Calculated properties

The silicon-oxygen pair ($\mathrm{Si_{Ga}}$–$\mathrm{O_{As}}$) in zinc-blende AsGa (charge -1, spin 1/2, about Cs symmetry, nucleus: As with 4 Ga at 2.43 to 2.55 Å, 2.55 Å from the atom with the most spin, mean of 2 alike) was studied in PBEsol on HSE06 geometries (remark: this charge is never the stable one; not a gapped ground state in this method), where its C$_{Q}$(⁷⁵As) equals -23.0 MHz and its net unpaired spin inside the atomic Voronoi polyhedron equals 0.024 electrons.